Computed values

With DFT (r2SCAN), we obtain for a neutral O interstitial in AcGaF6 (R-3m) (24-atom cell) (remark: doubtful) a calculated widest gap in the density of states around EF of 3.655 eV. With hybrid DFT (HSE06), we obtain for CdCs2K2P2 (R-3m) a calculated Eg of 1.32 eV. Calculations on the (10-10) surface of RbVBr3 (P63/mmc) (19.0 Å film) with HSEsol yield a max. atomic spin moment ms of 2.673 Bohr magnetons. Calculations on a neutral bismuth vacancy defect in BiHfTi (Pnma) (vs. pure elements, 24 atoms/cell) with hybrid DFT (HSE06) (remark: doubtful: it includes the strain energy of another functional's geometry) yield a formation enthalpy of 2.64 eV. With optB88-vdW, we obtain for the (010) surface of NbPdSi (Pnma) (9.4 Å film) a calculated Eg of 0.00 eV. With DFT (r2SCAN), we obtain for AgHfZr2 (P4/mmm) a cell parameter a of 3.191 Å, a cell length c of 8.389 Å, a density ρ of 9.111 g cm⁻³, an average nearest-neighbor distance ⟨dNN⟩ of 3.058 Å and a mean separation ⟨d⟩ between silver and its 12 closest neighbors of 3.087 Å. Calculations on Ca4NiO6 (R-3c) with HISS yield a calculated E_LUMO − E_HOMO of 3.578 eV. Calculations on CsH2I (Pmmn) with mTASK yield a threshold energy for strong absorption (10 per micrometer) of 8.073 eV, a reflectance at 589 nm of 3.945 %, a RI at 589 nm of 1.496, an imaginary part of the refractive index at 589 nm of 0.000, a RI at 193 nm of 1.675 and an imaginary part of the refractive index at 193 nm of 0.000. With DFT (LDA), we obtain for a neutral Au-on-Pt antisite in PtAu (P63/mmc) (48-atom cell) a density of states within about 0.4 eV of the Fermi energy of 0.686 states/eV per atom. With SG4, we obtain for a neutral carbon vacancy defect (site 6 of 7) in C7Hf4Nb2Ti (Imm2) (28-atom supercell) a density of states within about 0.4 eV of the Fermi energy of 0.244 states/eV per atom. With DFT (LDA), we obtain for the (10-11) facet of Be2CaP2 (P-3m1) (8.7 Å thick layer) an E_vac − E_CBM of 3.09 eV. Calculations on the (101) facet of Ag2InY3 (P4/mmm) (13.7 Å thick layer) with DFT (LDA) (remark: doubtful: it includes the strain energy of another functional's geometry) yield a surface energy γ of 1.41 J/m². With hybrid DFT (HSE06), we obtain for substitutional ruthenium on the cobalt site in Bi2CoHf4 (C2/c) (1 out of 4) a density of states within about 0.4 eV of the Fermi energy of 0.491 states/eV per atom. Calculations on a neutral native gold interstitial in AuBiCu5Sn5 (P1) (vs. pure elements, 24 atoms/cell) with DFT-PBEsol (remark: doubtful) yield a formation enthalpy of 0.50 eV. Calculations on the (110) facet of N4Nb2TaTi (P4mm) (6.5 Å thick layer) with r2SCAN+D3(BJ)-ATM yield a surface energy γ of 1.76 J/m². Calculations on substitutional oxygen on the nitrogen site (next to 6 Sc) in AlN7Sc6 (R-3) (1 out of 14) with r2SCAN+D3(BJ) (remark: doubtful) yield a substitution energy E_sub of -2.97 eV. With DFT-PBEsol, we obtain for neutral aluminum on the palladium site (site 3 of 4) in AlPd9Zr2 (P4/mmm) (vs. pure elements, 24 atoms/cell) a formation enthalpy of 0.98 eV. Calculations on substitutional molybdenum on the silicon site in tribarium silicate (I4/mcm) (1 out of 4) with DFT-PBEsol (remark: doubtful: differences from other cells or methods may come from unequal k-meshes, smearings or other settings) yield a max. atomic spin moment ms of 0.859 Bohr magnetons. With BEEF-vdW, we obtain for Bi substituting for Ge (site 9 of 13) in Ge13Si3 (R3m) (1 in 39) (remark: doubtful: it includes the strain energy of another functional's geometry) a substitution energy E_sub of 1.26 eV. Calculations on the (001) facet of BaNiSb (P2_13) (13.6 Å thick layer) with hybrid DFT (HSE06) yield a calculated Eg of 0.00 eV. Calculations on substitutional silver on the silicon site in dinickel orthosilicate (Fd-3m) (1 out of 4) with PBEsol+DMFT yield a maximum PM-phase persistent d-shell moment of 1.851 Bohr magnetons and a largest instantaneous d-shell moment m_inst of 1.897 Bohr magnetons. Calculations on Al3As5GaIn (Cm) with DFT (r2SCAN) yield an E_f of -0.54 eV per atom. With DFT (LDA), we obtain for the (11-20) facet of AlCOY (R-3m) (5.2 Å thick layer) an E_vac − E_CBM of 3.26 eV. Calculations on CuGaMn (P-62m) with PBEsol+DMFT yield a maximum PM-phase persistent d-shell moment of 3.334 Bohr magnetons and a largest instantaneous d-shell moment m_inst of 3.522 Bohr magnetons. With hybrid DFT (HSE06), we obtain for substitutional cobalt on the nickel site in Ni2Si4Ti3 (C2/m) (1 out of 8) a density of states within about 0.4 eV of the Fermi energy of 0.347 states/eV per atom. Calculations on substitutional antimony on the sulfur site in AuCsS (Cmcm) (1 out of 8) with hybrid DFT (HSE06) yield a calculated widest gap in the density of states around EF of 1.378 eV, a calculated E_LUMO − E_HOMO of 1.180 eV, a net spin magnetisation per cell of 1 Bohr magnetons and a max. atomic spin moment ms of 0.306 Bohr magnetons. Calculations on a neutral vanadium vacancy defect in CoNiRuV (Pmmm) (32-atom supercell) with DFT (r2SCAN) (remark: doubtful) yield a density of states within about 0.4 eV of the Fermi energy of 0.769 states/eV per atom, a spin polarization around the Fermi energy of -34.42 %, a net spin magnetisation per cell of 15.36 Bohr magnetons and a max. atomic spin moment ms of 1.800 Bohr magnetons. Calculations on a 2D form of NbS4Te2W2 (Cm) (2 monolayers) with BEEF-vdW yield a density of states within about 0.2 eV of the Fermi energy of 0.404 states/eV per atom. Calculations on neutral magnesium on the platinum site in GaMgPt2 (P4/mmm) (32-atom supercell) with r2SCAN+SOC yield a density of states within about 0.4 eV of the Fermi energy of 0.276 states/eV per atom. Calculations on a neutral antimony vacancy defect (next to 1 Ga and 3 In) in GaIn3Sb4 (Pmm2) (32-atom supercell) with DFT (r2SCAN) yield a calculated E_LUMO − E_HOMO of 0.000 eV. With r2SCAN+rVV10, we obtain for a neutral native arsenic interstitial in AsClSr2 (R-3m) (28-atom supercell) a net spin magnetisation per cell of 1 Bohr magnetons and a max. atomic spin moment ms of 0.193 Bohr magnetons. Calculations on the (100) facet of Nb2Ni (I4/mcm) (9.2 Å thick layer) with DFT (r2SCAN) yield a density of states within about 0.2 eV of the Fermi energy of 1.141 states/eV per atom.